First-principles data

hexagonal Ba$_6$GaBiSb [P-6]; PET-MAD-S 1.6 (machine-learned potential); isotropic shear modulus μ (Hill approximation) 12.49 GPa; isotropic Young's modulus in the Voigt–Reuss–Hill (VRH) scheme 31.78 GPa; highest Γ-point phonon frequency of the simulation cell 111.5 cm-1; E$_{mix}$ (ref. Ba$_6$GaSb$_2$ and Ba$_6$GaBi$_2$, both P-62m) 0.331 meV/atom; Poisson's ratio (Hill) 0.272; polycrystalline longitudinal elastic wave velocity v$_l$ 2.749 km/s
hexagonal NbMo$_2$C$_3$ [P-62c]; SevenNet-l3i5 (machine-learned potential); isotropic shear modulus μ (Hill approximation) 153.4 GPa; isotropic Young's modulus in the Voigt–Reuss–Hill (VRH) scheme 391.8 GPa; highest Γ-point phonon frequency of the simulation cell 668.2 cm-1; E$_{mix}$ (ref. MoC and NbC, both P-6m2) 16.13 meV/atom; Poisson's ratio (Hill) 0.277; polycrystalline longitudinal elastic wave velocity v$_l$ 7.786 km/s
tetragonal Ti$_2$CO [P4/mmm]; MACE-MPA-0 (machine-learned potential); isotropic shear modulus μ (Hill approximation) 167.8 GPa; isotropic Young's modulus in the Voigt–Reuss–Hill (VRH) scheme 418.2 GPa; E$_{mix}$ (ref. TiC and TiO, both Fm-3m) -141.1 meV/atom; Poisson's ratio (Hill) 0.246; polycrystalline longitudinal elastic wave velocity v$_l$ 9.816 km/s; transverse wave speed c$_T$ in a polycrystalline solid 5.694 km/s
tetragonal Fe$_7$Co$_5$PdNi [P4mm]; MACE-MPA-0 (machine-learned potential); isotropic shear modulus μ (Hill approximation) 76.44 GPa; isotropic Young's modulus in the Voigt–Reuss–Hill (VRH) scheme 202.0 GPa; elastic tensor component C$_{11}$ 248.6 GPa; elastic tensor component C$_{12}$ 148.6 GPa; elastic tensor component C$_{13}$ 169.2 GPa; elastic tensor component C$_{33}$ 225.0 GPa
tetragonal Ca$_5$Ag$_4$Zn [P4/mmm]; MACE-MPA-0 (machine-learned potential); isotropic shear modulus μ (Hill approximation) 18.50 GPa; isotropic Young's modulus in the Voigt–Reuss–Hill (VRH) scheme 46.41 GPa; elastic tensor component C$_{11}$ 52.14 GPa; elastic tensor component C$_{12}$ 20.90 GPa; elastic tensor component C$_{13}$ 21.38 GPa; elastic tensor component C$_{33}$ 51.78 GPa
orthorhombic Y$_3$AuZn$_2$AlGa$_2$ [Amm2]; MACE-MPA-0 (machine-learned potential); isotropic shear modulus μ (Hill approximation) 42.18 GPa; isotropic Young's modulus in the Voigt–Reuss–Hill (VRH) scheme 107.4 GPa; highest Γ-point phonon frequency of the simulation cell 224.9 cm-1; E$_{mix}$ (ref. Y$_3$AuZn$_2$Al$_3$ and Y$_3$AuZn$_2$Ga$_3$, both P-62m) -1.079 meV/atom; Poisson's ratio (Hill) 0.274; polycrystalline longitudinal elastic wave velocity v$_l$ 4.455 km/s
Rb2CaZn2Se4 [C2/m]; SevenNet-0 (machine-learned potential); isotropic shear modulus μ (Hill approximation) 10.77 GPa; isotropic Young's modulus in the Voigt–Reuss–Hill (VRH) scheme 27.73 GPa; Poisson's ratio (Hill) 0.287; polycrystalline longitudinal elastic wave velocity v$_l$ 2.942 km/s; transverse wave speed c$_T$ in a polycrystalline solid 1.608 km/s; Debye temperature from elastic constants 173.5 K
rhombohedral CoNi$_2$Cu$_5$ [R3m]; PET-OMat-S (machine-learned potential); isotropic shear modulus μ (Hill approximation) 64.99 GPa; isotropic Young's modulus in the Voigt–Reuss–Hill (VRH) scheme 172.1 GPa; elastic tensor component C$_{11}$ 280.5 GPa; elastic tensor component C$_{12}$ 119.0 GPa; elastic tensor component C$_{13}$ 95.30 GPa; elastic tensor component C$_{33}$ 288.3 GPa